Relaxed structures from a DFT study of these cases:
- C on N's site with added H near the interface of pseudomorphic Al0.25Ga0.75N on GaN(0001)
- C on N's site near the interface of pseudomorphic Al0.25Ga0.75N on GaN(0001)

They can include metastable forms and reference structures, such as a clean host or a free molecule. Learned potentials proposed many of the starting structures, and made any amorphous part.

A periodic cell (Al20CGa140HN159, charge +3, net moment 1 μB), relaxed in r2SCAN:
321
Lattice="12.7344 0 0 0 11.0283 0 0 0 25.7721" pbc="T T T"
N 0 1.841 0.716
N 3.184 1.839 0.672
N 6.367 1.841 0.715
N 9.55 1.839 0.671
N 1.591 4.595 0.717
N 4.777 4.595 0.715
N 7.957 4.595 0.714
N 11.143 4.595 0.716
N 0 7.352 0.673
N 3.184 7.355 0.717
N 6.368 7.354 0.67
N 9.551 7.355 0.714
N 1.593 10.109 0.715
N 4.774 10.109 0.715
N 7.96 10.109 0.713
N 11.14 10.109 0.716
Ga 1.599 0.923 1.337
Ga 4.773 0.923 1.337
Ga 7.966 0.922 1.336
Ga 11.139 0.923 1.337
Ga 0.002 3.677 1.349
Ga 3.186 3.671 1.337
Ga 6.37 3.677 1.347
Ga 9.553 3.671 1.337
Ga 1.589 6.437 1.338
Ga 4.784 6.437 1.336
Ga 7.956 6.437 1.335
Ga 11.149 6.437 1.337
Ga 0.002 9.185 1.337
Ga 3.186 9.191 1.348
Ga 6.37 9.185 1.336
Ga 9.553 9.191 1.347
N 1.595 0.922 3.294
N 4.774 0.922 3.294
N 7.962 0.921 3.292
N 11.142 0.921 3.293
N 0.001 3.678 3.301
N 3.184 3.675 3.294
N 6.368 3.678 3.3
N 9.552 3.675 3.293
N 1.59 6.435 3.294
N 4.778 6.436 3.292
N 7.959 6.436 3.292
N 11.145 6.436 3.294
N 0.001 9.189 3.294
N 3.184 9.192 3.3
N 6.368 9.189 3.292
N 9.552 9.191 3.3
Ga 3.182 1.84 3.935
Ga 6.366 1.839 3.931
Ga 9.549 1.84 3.934
Ga 12.732 1.839 3.932
Ga 1.591 4.597 3.932
Ga 4.773 4.597 3.931
Ga 7.959 4.598 3.93
Ga 11.14 4.598 3.932
Ga 3.182 7.353 3.93
Ga 6.366 7.354 3.933
Ga 9.549 7.353 3.932
Ga 12.732 7.354 3.935
Ga 1.589 10.112 3.932
Ga 4.775 10.111 3.931
Ga 7.957 10.111 3.93
Ga 11.141 10.112 3.932
N 0.006 1.838 5.885
N 3.19 1.839 5.887
N 6.374 1.838 5.883
N 9.558 1.839 5.885
N 1.598 4.596 5.885
N 4.781 4.596 5.883
N 7.967 4.597 5.882
N 11.148 4.596 5.884
N 0.005 7.353 5.886
N 3.189 7.352 5.882
N 6.374 7.352 5.884
N 9.557 7.353 5.884
N 1.597 10.11 5.884
N 4.782 10.11 5.884
N 7.966 10.11 5.882
N 11.149 10.11 5.884
Ga 1.6 0.919 6.525
Ga 4.785 0.919 6.523
Ga 7.97 0.918 6.523
Ga 11.152 0.919 6.525
Ga 0.008 3.677 6.524
Ga 3.192 3.678 6.525
Ga 6.378 3.678 6.521
Ga 9.56 3.677 6.526
Ga 1.6 6.434 6.525
Ga 4.784 6.435 6.523
Ga 7.969 6.433 6.525
Ga 11.151 6.433 6.527
Ga 0.008 9.191 6.525
Ga 3.192 9.19 6.522
Ga 6.378 9.19 6.522
Ga 9.56 9.19 6.526
N 1.599 0.92 8.477
N 4.786 0.919 8.475
N 7.971 0.918 8.471
N 11.151 0.919 8.475
N 0.006 3.677 8.476
N 3.191 3.679 8.476
N 6.378 3.68 8.471
N 9.559 3.677 8.475
N 1.598 6.436 8.474
N 4.783 6.437 8.472
N 7.968 6.434 8.474
N 11.15 6.434 8.477
N 0.006 9.191 8.475
N 3.189 9.189 8.473
N 6.378 9.19 8.471
N 9.559 9.191 8.477
Ga 0.004 1.84 9.115
Ga 3.191 1.84 9.109
Ga 6.38 1.841 9.106
Ga 9.558 1.84 9.116
Ga 1.595 4.599 9.113
Ga 4.785 4.6 9.109
Ga 7.968 4.598 9.118
Ga 11.147 4.597 9.121
Ga 0.004 7.354 9.118
Ga 3.188 7.351 9.117
Ga 6.374 7.353 9.114
Ga 9.556 7.352 9.12
Ga 1.595 10.109 9.113
Ga 4.783 10.105 9.107
Ga 7.965 10.111 9.117
Ga 11.149 10.111 9.12
N 0.009 1.837 11.068
N 3.2 1.838 11.066
N 6.392 1.841 11.053
N 9.565 1.84 11.063
N 1.598 4.601 11.063
N 4.792 4.603 11.057
N 7.974 4.598 11.068
N 11.152 4.596 11.072
N 3.192 7.35 11.069
N 0.008 7.354 11.066
N 6.379 7.351 11.062
N 9.561 7.35 11.07
N 1.598 10.107 11.066
N 4.79 10.098 11.055
N 7.968 10.111 11.067
N 11.155 10.112 11.071
Ga 1.599 0.916 11.687
Ga 4.811 0.908 11.663
Ga 7.979 0.92 11.708
Ga 11.152 0.919 11.714
Ga 0.011 3.677 11.705
Ga 3.198 3.693 11.677
Ga 6.382 3.679 11.695
Ga 9.563 3.675 11.714
Ga 1.599 6.437 11.71
Ga 4.79 6.438 11.709
Ga 7.97 6.434 11.713
Ga 11.153 6.434 11.715
Ga 0.008 9.189 11.715
Ga 3.194 9.189 11.698
Ga 6.383 9.185 11.708
Ga 9.562 9.19 11.703
N 4.804 0.913 13.617
N 3.203 3.655 13.633
N 6.377 3.679 13.642
N 3.19 9.193 13.645
N 9.559 9.19 13.646
N 1.643 0.935 13.655
N 8.008 0.936 13.664
N 11.125 0.936 13.671
N 9.562 3.641 13.67
N 0.015 3.672 13.654
N 11.181 6.45 13.671
N 1.569 6.453 13.67
N 4.814 6.455 13.668
N 7.937 6.451 13.669
N 0.01 9.158 13.673
N 6.379 9.151 13.664
Al 3.26 1.828 14.095
Ga 0.006 1.831 14.293
Ga 6.395 1.841 14.275
Al 9.562 1.84 14.276
Ga 1.605 4.601 14.275
Ga 4.788 4.601 14.275
Ga 7.971 4.598 14.288
Ga 11.151 4.595 14.291
Al 0.004 7.353 14.274
Ga 3.191 7.355 14.286
Al 6.378 7.353 14.272
Ga 9.557 7.352 14.29
Ga 1.6 10.111 14.29
Ga 4.79 10.1 14.274
Ga 7.969 10.11 14.286
Ga 11.147 10.108 14.292
H 2.262 2.366 15.649
C 3.091 1.852 16.149
N 9.54 1.841 16.168
N 6.361 1.88 16.232
N 1.566 4.579 16.248
N 4.815 4.594 16.241
N 7.929 4.581 16.243
N 11.176 4.576 16.246
N 12.729 7.348 16.168
N 3.183 7.392 16.244
N 6.37 7.362 16.166
N 9.55 7.388 16.244
N 4.737 10.101 16.233
N 7.987 10.096 16.241
N 11.105 10.091 16.247
N 12.717 1.863 16.257
N 1.608 10.077 16.25
Ga 4.783 0.922 16.833
Al 6.377 3.68 16.848
Al 9.544 9.189 16.848
Ga 7.962 0.924 16.85
Ga 11.111 0.921 16.858
Ga 9.549 3.67 16.852
Al 12.723 3.672 16.861
Ga 3.207 3.813 16.944
Ga 7.956 6.439 16.853
Ga 11.14 6.433 16.855
Ga 1.578 6.46 16.858
Ga 4.791 6.471 16.857
Al 3.18 9.194 16.852
Ga 6.37 9.193 16.851
Ga 12.71 9.172 16.862
Ga 1.512 0.861 16.959
N 6.36 3.679 18.737
N 12.728 3.674 18.749
N 3.173 9.192 18.741
N 9.541 9.192 18.739
N 4.721 0.947 18.785
N 7.977 0.941 18.805
N 11.094 0.938 18.813
N 9.544 3.639 18.807
N 3.178 3.657 18.849
N 1.552 6.453 18.809
N 4.804 6.456 18.808
N 7.919 6.455 18.807
N 11.168 6.451 18.809
N 12.723 9.149 18.813
N 6.356 9.159 18.804
N 1.589 0.923 18.873
Al 3.167 1.834 19.422
Ga 6.355 1.847 19.41
Al 9.536 1.84 19.415
Ga 12.702 1.848 19.445
Ga 1.557 4.602 19.44
Ga 4.8 4.605 19.44
Ga 7.951 4.596 19.414
Ga 11.135 4.594 19.419
Ga 3.179 7.36 19.42
Al 6.366 7.36 19.414
Ga 9.544 7.361 19.415
Al 12.721 7.351 19.419
Ga 1.584 10.084 19.446
Ga 4.76 10.111 19.411
Ga 7.957 10.109 19.413
Ga 11.124 10.106 19.42
N 3.176 1.839 21.306
N 9.541 1.839 21.304
N 6.361 7.355 21.302
N 12.728 7.351 21.306
N 6.356 1.876 21.367
N 12.721 1.879 21.392
N 1.55 4.578 21.385
N 4.805 4.579 21.384
N 7.92 4.577 21.371
N 11.168 4.577 21.375
N 3.179 7.39 21.374
N 9.545 7.391 21.372
N 1.617 10.084 21.392
N 4.735 10.095 21.368
N 7.985 10.092 21.37
N 11.103 10.091 21.376
Ga 1.589 0.922 21.979
Ga 4.762 0.924 21.977
Ga 7.957 0.923 21.972
Ga 11.123 0.922 21.982
Ga 3.178 3.669 21.98
Al 6.366 3.675 21.978
Ga 9.544 3.669 21.975
Al 12.723 3.678 21.988
Ga 1.58 6.442 21.982
Ga 4.779 6.443 21.98
Ga 7.947 6.438 21.973
Ga 11.141 6.437 21.976
Al 3.181 9.19 21.981
Ga 6.362 9.187 21.972
Al 9.543 9.191 21.975
Ga 12.723 9.18 21.983
N 1.621 0.94 23.936
N 4.735 0.94 23.934
N 7.987 0.941 23.931
N 11.1 0.939 23.939
N 3.178 3.638 23.936
N 9.545 3.638 23.934
N 6.363 3.676 23.872
N 12.728 3.679 23.879
N 1.553 6.455 23.938
N 4.805 6.455 23.936
N 7.919 6.454 23.932
N 11.171 6.455 23.934
N 3.181 9.191 23.875
N 6.361 9.152 23.931
N 9.545 9.191 23.87
N 12.727 9.151 23.939
Al 3.178 1.839 24.542
Ga 6.361 1.842 24.531
Al 9.543 1.84 24.54
Ga 12.727 1.843 24.532
Ga 1.583 4.595 24.534
Ga 4.774 4.594 24.531
Ga 7.95 4.595 24.53
Ga 11.138 4.595 24.533
Ga 3.179 7.358 24.534
Al 6.363 7.355 24.539
Ga 9.544 7.358 24.529
Al 12.727 7.353 24.543
Ga 1.589 10.108 24.531
Ga 4.768 10.109 24.532
Ga 7.956 10.109 24.528
Ga 11.131 10.108 24.533

A periodic cell (Al20CGa140HN159, charge +3, net moment 1 μB), relaxed in r2SCAN:
321
Lattice="12.7344 0 0 0 11.0283 0 0 0 25.7721" pbc="T T T"
N 0.001 1.841 0.715
N 3.184 1.84 0.672
N 6.367 1.841 0.716
N 9.552 1.839 0.67
N 1.59 4.595 0.716
N 4.777 4.596 0.716
N 7.958 4.596 0.715
N 11.144 4.596 0.714
N 0 7.354 0.671
N 3.184 7.355 0.717
N 6.368 7.354 0.672
N 9.551 7.355 0.714
N 1.594 10.11 0.716
N 4.774 10.11 0.716
N 7.961 10.11 0.714
N 11.141 10.11 0.714
Ga 1.6 0.923 1.338
Ga 4.773 0.923 1.338
Ga 7.967 0.923 1.336
Ga 11.14 0.923 1.336
Ga 0.003 3.677 1.348
Ga 3.186 3.671 1.338
Ga 6.37 3.677 1.349
Ga 9.553 3.671 1.336
Ga 1.589 6.437 1.337
Ga 4.784 6.437 1.337
Ga 7.957 6.437 1.337
Ga 11.15 6.437 1.336
Ga 0.002 9.185 1.336
Ga 3.187 9.191 1.349
Ga 6.37 9.185 1.336
Ga 9.554 9.191 1.346
N 1.591 0.921 3.295
N 4.77 0.921 3.295
N 7.958 0.921 3.292
N 11.138 0.921 3.292
N 3.181 3.674 3.295
N 6.364 3.677 3.301
N 9.548 3.675 3.292
N 12.732 3.677 3.301
N 1.587 6.434 3.294
N 4.774 6.434 3.294
N 7.954 6.435 3.293
N 11.141 6.435 3.292
N 3.181 9.191 3.301
N 6.364 9.188 3.293
N 9.548 9.191 3.298
N 12.731 9.188 3.292
Ga 3.178 1.839 3.937
Ga 6.362 1.838 3.932
Ga 9.545 1.839 3.933
Ga 12.729 1.838 3.932
Ga 1.587 4.596 3.933
Ga 4.769 4.596 3.933
Ga 7.955 4.596 3.931
Ga 11.136 4.596 3.931
Ga 3.178 7.35 3.931
Ga 6.362 7.352 3.934
Ga 9.545 7.352 3.93
Ga 12.729 7.352 3.934
Ga 1.585 10.11 3.93
Ga 4.771 10.11 3.931
Ga 7.953 10.11 3.929
Ga 11.137 10.11 3.929
N 3.181 1.838 5.89
N 6.365 1.838 5.886
N 9.548 1.838 5.883
N 12.732 1.838 5.885
N 1.591 4.594 5.888
N 4.772 4.594 5.888
N 7.957 4.595 5.884
N 11.14 4.595 5.883
N 3.181 7.349 5.884
N 6.365 7.35 5.885
N 9.548 7.351 5.882
N 12.732 7.35 5.885
N 1.588 10.109 5.883
N 4.774 10.109 5.884
N 7.957 10.109 5.881
N 11.139 10.109 5.881
Ga 1.59 0.917 6.523
Ga 4.777 0.917 6.523
Ga 7.96 0.917 6.521
Ga 11.141 0.917 6.521
Ga -0.001 3.676 6.523
Ga 3.184 3.676 6.528
Ga 6.368 3.676 6.524
Ga 9.551 3.675 6.524
Ga 1.591 6.431 6.525
Ga 4.776 6.431 6.525
Ga 7.961 6.431 6.523
Ga 11.141 6.432 6.523
Ga 3.184 9.187 6.518
Ga 6.37 9.188 6.52
Ga 9.551 9.189 6.523
Ga 12.732 9.188 6.52
N 1.586 0.915 8.477
N 4.773 0.915 8.478
N 7.957 0.917 8.471
N 11.136 0.917 8.47
N 3.18 3.674 8.488
N 6.364 3.677 8.479
N 9.547 3.674 8.474
N 12.73 3.677 8.479
N 1.587 6.43 8.479
N 4.773 6.43 8.479
N 7.957 6.431 8.473
N 11.136 6.431 8.473
N 3.18 9.184 8.468
N 6.367 9.187 8.47
N 9.547 9.188 8.475
N 12.726 9.186 8.469
Ga 3.178 1.829 9.104
Ga 6.369 1.836 9.106
Ga 9.546 1.836 9.113
Ga 12.722 1.836 9.105
Ga 1.583 4.596 9.115
Ga 4.774 4.596 9.114
Ga 7.958 4.596 9.115
Ga 11.133 4.596 9.115
Ga 3.179 7.349 9.112
Ga 6.367 7.35 9.11
Ga 9.546 7.351 9.116
Ga 12.724 7.35 9.11
Ga 1.583 10.098 9.101
Ga 4.773 10.098 9.102
Ga 7.955 10.108 9.114
Ga 11.137 10.108 9.113
N 3.179 1.823 11.077
N 6.372 1.837 11.059
N 9.547 1.838 11.062
N 12.721 1.837 11.056
N 1.594 4.591 11.088
N 4.768 4.592 11.088
N 7.959 4.596 11.068
N 11.137 4.595 11.067
N 3.18 7.346 11.065
N 6.368 7.347 11.059
N 9.547 7.349 11.068
N 12.727 7.346 11.059
N 1.583 10.091 11.05
N 4.776 10.092 11.052
N 7.955 10.111 11.066
N 11.14 10.11 11.066
Ga 3.182 3.661 11.636
Ga 1.561 0.893 11.664
Ga 4.798 0.895 11.666
Ga 7.963 0.917 11.71
Ga 11.132 0.917 11.71
Ga 6.376 3.671 11.697
Ga 9.548 3.672 11.708
Ga 12.721 3.67 11.696
Ga 1.585 6.445 11.704
Ga 4.777 6.446 11.703
Ga 7.959 6.432 11.712
Ga 11.138 6.431 11.711
Ga 3.18 9.187 11.693
Ga 6.372 9.183 11.704
Ga 9.548 9.188 11.699
Ga 12.724 9.181 11.703
N 1.573 0.89 13.611
N 4.78 0.894 13.617
N 6.373 3.674 13.643
N 12.724 3.673 13.643
N 3.18 9.193 13.641
N 9.547 9.191 13.645
N 7.986 0.942 13.669
N 11.107 0.941 13.668
N 9.548 3.638 13.666
N 3.18 3.695 13.712
N 7.928 6.448 13.669
N 11.167 6.447 13.669
N 1.55 6.484 13.66
N 4.813 6.487 13.66
N 6.379 9.155 13.661
N 12.715 9.152 13.66
Al 3.173 1.637 14.152
Ga 6.363 1.835 14.286
Al 9.547 1.84 14.275
Ga 12.729 1.833 14.285
Ga 7.972 4.596 14.292
Ga 11.126 4.594 14.292
Ga 1.496 4.673 14.296
Ga 4.87 4.678 14.297
Ga 3.181 7.363 14.296
Al 6.384 7.368 14.277
Ga 9.548 7.355 14.291
Al 12.712 7.364 14.277
Ga 1.569 10.075 14.285
Ga 4.789 10.079 14.285
Ga 7.962 10.115 14.288
Ga 11.133 10.113 14.288
H 3.192 3.37 14.709
C 3.176 1.907 16.096
N 9.55 1.842 16.169
N 0.02 1.873 16.24
N 6.345 1.877 16.241
N 1.554 4.61 16.242
N 4.821 4.619 16.242
N 7.928 4.577 16.245
N 11.176 4.574 16.244
N 3.184 7.394 16.245
N 6.374 7.364 16.168
N 9.55 7.39 16.244
N 12.726 7.356 16.168
N 1.613 10.073 16.24
N 4.747 10.083 16.241
N 7.989 10.099 16.243
N 11.109 10.096 16.243
Al 9.55 9.191 16.849
Ga 1.594 0.881 16.879
Ga 4.78 0.888 16.89
Ga 7.968 0.921 16.858
Ga 11.134 0.919 16.857
Al 0.007 3.682 16.855
Ga 3.194 3.713 16.906
Al 6.364 3.688 16.855
Ga 9.552 3.672 16.858
Ga 7.956 6.439 16.855
Ga 11.145 6.435 16.855
Ga 1.581 6.461 16.864
Ga 4.788 6.465 16.865
Al 3.181 9.187 16.852
Ga 6.38 9.184 16.86
Ga 12.719 9.178 16.859
N 0.004 3.681 18.742
N 6.364 3.683 18.742
N 3.183 9.195 18.741
N 9.55 9.196 18.739
N 1.622 0.935 18.822
N 4.746 0.937 18.825
N 7.99 0.945 18.807
N 11.111 0.944 18.806
N 9.551 3.643 18.809
N 3.185 3.665 18.842
N 1.557 6.463 18.814
N 4.81 6.465 18.815
N 7.926 6.457 18.808
N 11.175 6.456 18.808
N 6.368 9.159 18.811
N 12.732 9.157 18.811
Al 3.183 1.849 19.418
Al 9.551 1.844 19.414
Ga 6.371 1.855 19.423
Ga 12.732 1.852 19.421
Ga 1.58 4.607 19.43
Ga 4.789 4.608 19.433
Ga 7.955 4.598 19.416
Ga 11.148 4.596 19.416
Ga 3.183 7.364 19.423
Al 6.371 7.358 19.419
Ga 9.55 7.363 19.414
Al 12.73 7.357 19.418
Ga 1.597 10.101 19.426
Ga 4.768 10.101 19.428
Ga 7.966 10.111 19.417
Ga 11.135 10.11 19.417
N 3.184 1.844 21.306
N 9.552 1.841 21.302
N -0.001 7.357 21.306
N 6.369 7.358 21.306
N 0.001 1.88 21.375
N 6.368 1.881 21.376
N 1.557 4.583 21.382
N 4.812 4.584 21.384
N 7.927 4.58 21.373
N 11.176 4.58 21.373
N 3.184 7.394 21.378
N 9.551 7.394 21.372
N 1.625 10.093 21.379
N 4.743 10.093 21.379
N 7.992 10.095 21.373
N 11.11 10.095 21.373
Ga 1.599 0.927 21.976
Ga 4.77 0.928 21.977
Ga 7.967 0.926 21.975
Ga 11.136 0.926 21.975
Al -0.001 3.68 21.979
Ga 3.185 3.675 21.977
Al 6.371 3.681 21.98
Ga 9.552 3.672 21.973
Ga 1.585 6.443 21.98
Ga 4.784 6.444 21.98
Ga 7.955 6.44 21.975
Ga 11.149 6.44 21.974
Ga -0.001 9.186 21.977
Al 3.185 9.193 21.982
Ga 6.371 9.187 21.977
Al 9.552 9.193 21.974
N 1.625 0.942 23.934
N 4.74 0.942 23.935
N 7.992 0.942 23.934
N 11.107 0.942 23.933
N 3.182 3.64 23.935
N 9.55 3.639 23.933
N 6.367 3.679 23.875
N 12.733 3.678 23.874
N 1.556 6.457 23.937
N 4.809 6.457 23.938
N 7.924 6.456 23.934
N 11.175 6.456 23.933
N 3.183 9.193 23.875
N 6.366 9.154 23.935
N 9.55 9.193 23.87
N 12.733 9.154 23.935
Al 3.182 1.841 24.541
Ga 6.366 1.844 24.531
Al 9.549 1.841 24.539
Ga 12.732 1.844 24.531
Ga 1.587 4.596 24.531
Ga 4.777 4.596 24.531
Ga 7.955 4.596 24.531
Ga 11.144 4.595 24.53
Ga 3.182 7.358 24.534
Al 6.366 7.355 24.541
Ga 9.549 7.358 24.529
Al 12.732 7.354 24.541
Ga 1.593 10.11 24.531
Ga 4.771 10.111 24.532
Ga 7.961 10.11 24.53
Ga 11.137 10.11 24.529

A periodic cell (Al20CGa140HN159, charge +4), relaxed in r2SCAN:
321
Lattice="12.7344 0 0 0 11.0283 0 0 0 25.7721" pbc="T T T"
N 0.001 1.836 0.716
N 3.185 1.835 0.671
N 6.368 1.836 0.715
N 9.552 1.834 0.67
N 1.591 4.591 0.716
N 4.778 4.591 0.714
N 7.958 4.591 0.714
N 11.145 4.591 0.715
N 0.001 7.349 0.672
N 6.369 7.349 0.67
N 3.185 7.351 0.717
N 9.552 7.351 0.714
N 1.594 10.105 0.715
N 4.775 10.105 0.715
N 7.962 10.105 0.713
N 11.141 10.105 0.715
Ga 1.6 0.918 1.336
Ga 4.773 0.918 1.336
Ga 7.967 0.918 1.335
Ga 11.139 0.918 1.335
Ga 0.003 3.672 1.347
Ga 3.187 3.666 1.335
Ga 6.37 3.672 1.346
Ga 9.553 3.666 1.335
Ga 1.589 6.432 1.336
Ga 4.784 6.432 1.335
Ga 7.957 6.432 1.335
Ga 11.15 6.432 1.335
Ga 0.002 9.18 1.335
Ga 3.187 9.187 1.347
Ga 6.37 9.18 1.335
Ga 9.553 9.186 1.346
N 1.593 0.918 3.294
N 4.773 0.918 3.294
N 7.96 0.918 3.293
N 11.14 0.918 3.293
N -0.001 3.674 3.3
N 3.183 3.672 3.293
N 6.366 3.674 3.3
N 9.55 3.672 3.293
N 1.589 6.432 3.293
N 4.777 6.432 3.293
N 7.957 6.432 3.293
N 11.143 6.432 3.293
N -0.001 9.186 3.293
N 3.183 9.189 3.301
N 6.366 9.186 3.293
N 9.55 9.188 3.3
Ga 3.18 1.836 3.933
Ga 6.364 1.835 3.93
Ga 9.548 1.836 3.933
Ga 12.731 1.835 3.93
Ga 1.589 4.593 3.93
Ga 4.771 4.593 3.929
Ga 7.957 4.594 3.93
Ga 11.138 4.594 3.93
Ga 3.18 7.348 3.929
Ga 6.365 7.35 3.932
Ga 9.548 7.349 3.93
Ga 12.731 7.35 3.933
Ga 1.587 10.107 3.93
Ga 4.774 10.107 3.93
Ga 7.955 10.107 3.929
Ga 11.14 10.107 3.93
N 0.001 1.836 5.885
N 3.185 1.836 5.887
N 6.369 1.836 5.885
N 9.553 1.837 5.886
N 1.593 4.593 5.885
N 4.776 4.593 5.885
N 7.962 4.594 5.884
N 11.143 4.594 5.884
N 0.001 7.35 5.886
N 3.184 7.349 5.883
N 6.369 7.35 5.885
N 9.552 7.35 5.885
N 1.592 10.107 5.885
N 4.777 10.107 5.885
N 7.961 10.107 5.884
N 11.144 10.107 5.884
Ga 1.594 0.916 6.523
Ga 4.779 0.916 6.523
Ga 7.963 0.915 6.522
Ga 11.146 0.915 6.524
Ga 0.002 3.674 6.523
Ga 3.187 3.674 6.523
Ga 6.372 3.674 6.521
Ga 9.555 3.674 6.525
Ga 1.595 6.431 6.524
Ga 4.779 6.431 6.523
Ga 7.963 6.43 6.525
Ga 11.145 6.43 6.526
Ga 0.002 9.187 6.524
Ga 3.186 9.186 6.521
Ga 6.372 9.187 6.522
Ga 9.555 9.187 6.525
N 1.591 0.917 8.477
N 4.777 0.917 8.476
N 7.962 0.917 8.473
N 11.143 0.917 8.475
N -0.001 3.675 8.476
N 3.184 3.675 8.477
N 6.369 3.676 8.475
N 9.552 3.675 8.476
N 1.591 6.432 8.475
N 4.776 6.433 8.474
N 7.96 6.431 8.476
N 11.142 6.431 8.477
N 3.183 9.186 8.474
N 6.37 9.187 8.473
N 9.551 9.188 8.478
N 12.732 9.188 8.474
Ga 3.182 1.836 9.11
Ga 6.371 1.838 9.109
Ga 9.551 1.837 9.116
Ga 12.73 1.836 9.114
Ga 1.588 4.595 9.114
Ga 4.776 4.596 9.112
Ga 7.96 4.595 9.119
Ga 11.14 4.594 9.121
Ga 3.181 7.348 9.118
Ga 6.367 7.349 9.116
Ga 9.549 7.349 9.12
Ga 12.731 7.35 9.117
Ga 1.587 10.104 9.112
Ga 4.775 10.102 9.108
Ga 7.957 10.108 9.117
Ga 11.141 10.108 9.119
N -0.001 1.835 11.066
N 3.189 1.833 11.067
N 6.379 1.838 11.06
N 9.556 1.836 11.065
N 1.593 4.595 11.067
N 4.781 4.598 11.064
N 7.966 4.594 11.07
N 11.145 4.593 11.072
N 0.001 7.349 11.066
N 3.185 7.346 11.069
N 6.371 7.348 11.064
N 9.553 7.347 11.07
N 1.59 10.101 11.062
N 4.78 10.097 11.059
N 7.959 10.108 11.068
N 11.146 10.108 11.07
Ga 1.587 0.908 11.69
Ga 4.796 0.906 11.673
Ga 7.969 0.916 11.711
Ga 11.143 0.915 11.714
Ga 0.004 3.672 11.707
Ga 3.189 3.683 11.69
Ga 6.373 3.676 11.701
Ga 9.556 3.672 11.716
Ga 1.592 6.432 11.714
Ga 4.782 6.434 11.714
Ga 7.963 6.431 11.716
Ga 11.146 6.429 11.716
Ga 0 9.183 11.715
Ga 3.184 9.185 11.7
Ga 6.374 9.182 11.711
Ga 9.554 9.186 11.704
N 1.628 0.923 13.645
N 4.788 0.91 13.629
N 3.197 3.639 13.648
N 6.37 3.676 13.646
N 3.183 9.187 13.646
N 9.551 9.185 13.647
N 7.997 0.933 13.666
N 11.115 0.931 13.671
N 9.556 3.638 13.671
N 0.011 3.667 13.656
N 1.564 6.447 13.671
N 4.808 6.45 13.669
N 7.93 6.447 13.67
N 11.174 6.444 13.671
N 6.372 9.148 13.665
N -0.001 9.15 13.67
Al 3.233 1.806 14.13
Ga 0 1.824 14.292
Ga 6.382 1.839 14.282
Al 9.553 1.836 14.277
Ga 1.6 4.597 14.294
Ga 4.779 4.597 14.294
Ga 7.964 4.594 14.291
Ga 11.147 4.589 14.294
Ga 3.184 7.349 14.292
Al 6.371 7.349 14.277
Ga 9.551 7.347 14.292
Al 12.731 7.346 14.277
Ga 1.588 10.102 14.292
Ga 4.781 10.092 14.281
Ga 7.96 10.106 14.289
Ga 11.14 10.103 14.291
H 2.249 2.34 15.665
N 9.54 1.836 16.17
C 3.102 1.889 16.186
N 6.357 1.877 16.236
N 7.933 4.577 16.245
N 11.177 4.567 16.249
N 12.723 7.341 16.17
N 3.183 7.387 16.246
N 6.374 7.365 16.17
N 9.55 7.383 16.246
N 4.736 10.092 16.236
N 7.985 10.095 16.242
N 11.102 10.086 16.247
N 12.725 1.854 16.258
N 1.568 4.589 16.257
N 4.828 4.615 16.25
N 1.597 10.052 16.25
Ga 4.757 0.923 16.822
Al 6.371 3.684 16.847
Al 3.175 9.183 16.848
Al 9.541 9.185 16.846
Ga 1.542 0.837 16.926
Ga 7.956 0.922 16.85
Ga 11.116 0.915 16.853
Al 0.004 3.669 16.856
Ga 3.226 3.748 16.921
Ga 9.552 3.666 16.852
Ga 1.579 6.446 16.854
Ga 7.953 6.437 16.852
Ga 11.142 6.425 16.852
Ga 4.793 6.462 16.856
Ga 6.366 9.19 16.851
Ga 12.709 9.159 16.856
N -0.001 3.672 18.75
N 6.362 3.679 18.741
N 3.176 9.19 18.742
N 9.543 9.189 18.74
N 4.725 0.945 18.785
N 7.98 0.939 18.806
N 11.099 0.935 18.811
N 9.547 3.636 18.809
N 11.169 6.447 18.809
N 1.554 6.456 18.812
N 4.808 6.46 18.813
N 7.922 6.452 18.808
N 12.724 9.147 18.814
N 6.36 9.158 18.806
N 1.6 0.92 18.86
N 3.185 3.665 18.86
Al 3.171 1.844 19.41
Ga 6.355 1.846 19.405
Al 9.539 1.837 19.411
Ga 12.712 1.845 19.429
Ga 1.573 4.603 19.429
Ga 4.792 4.607 19.435
Ga 7.952 4.593 19.412
Ga 11.141 4.59 19.415
Al 12.725 7.347 19.415
Ga 3.181 7.357 19.416
Al 6.366 7.358 19.413
Ga 9.546 7.356 19.412
Ga 1.587 10.083 19.436
Ga 4.761 10.111 19.406
Ga 7.958 10.108 19.411
Ga 11.127 10.103 19.414
N 3.181 1.836 21.305
N 9.547 1.835 21.304
N 12.731 7.349 21.307
N 6.367 7.353 21.305
N 6.362 1.873 21.366
N 12.729 1.873 21.384
N 1.555 4.577 21.385
N 4.811 4.579 21.387
N 7.926 4.574 21.372
N 11.172 4.573 21.374
N 3.183 7.387 21.376
N 9.549 7.386 21.372
N 1.62 10.083 21.388
N 4.74 10.092 21.367
N 7.989 10.089 21.371
N 11.107 10.087 21.374
Ga 1.595 0.919 21.974
Ga 4.767 0.921 21.972
Ga 7.96 0.919 21.969
Ga 11.129 0.917 21.976
Ga 3.184 3.669 21.974
Al 6.369 3.672 21.975
Ga 9.548 3.666 21.971
Al 12.729 3.675 21.98
Ga 1.584 6.438 21.978
Ga 4.783 6.439 21.978
Ga 7.952 6.434 21.971
Ga 11.144 6.432 21.973
Al 3.185 9.186 21.976
Ga 6.365 9.184 21.969
Al 9.547 9.186 21.972
Ga 12.727 9.177 21.978
N 1.623 0.936 23.935
N 4.739 0.936 23.933
N 7.99 0.936 23.931
N 11.105 0.935 23.935
N 3.182 3.634 23.934
N 9.549 3.634 23.933
N 6.367 3.672 23.872
N 12.732 3.673 23.876
N 7.923 6.45 23.932
N 11.174 6.449 23.934
N 1.556 6.451 23.937
N 4.808 6.451 23.937
N 6.365 9.149 23.931
N 12.731 9.148 23.937
N 3.183 9.188 23.873
N 9.548 9.187 23.87
Al 3.181 1.835 24.538
Ga 6.364 1.838 24.529
Al 9.546 1.835 24.537
Ga 12.731 1.838 24.53
Ga 1.586 4.59 24.529
Ga 4.777 4.59 24.528
Ga 7.954 4.59 24.528
Ga 11.141 4.59 24.529
Al 12.731 7.348 24.54
Ga 3.182 7.353 24.531
Al 6.366 7.35 24.538
Ga 9.547 7.352 24.527
Ga 1.593 10.103 24.529
Ga 4.771 10.105 24.529
Ga 7.959 10.104 24.526
Ga 11.135 10.103 24.529
